Calculated properties

HSE06 hybrid DFT gives In4Ga3P3As4 (R3m) a volume of 24.9 Å3/atom.